Crystal	Symmetry	Theory	Stiffness matrix element C44 [GPa]	Isotropic Poisson ratio (VRH)	Polycrystalline P-wave velocity [km s⁻¹]	Transverse acoustic velocity v_T in polycrystalline form [km s⁻¹]	θ_D^el [K]
CdMgO2	I-42d	SevenNet-0 (machine-learned potential)	50.58	0.362	5.472	2.546	350.1